Calculated properties

Crystal; Symmetry; Case; Method; Surface energy per unit area [J/m²]
tetragonal TiAu₂; I4/mmm, #139; (001)-oriented surface, 12.7 Å film; PET-OMat-S (machine-learned potential); 1.6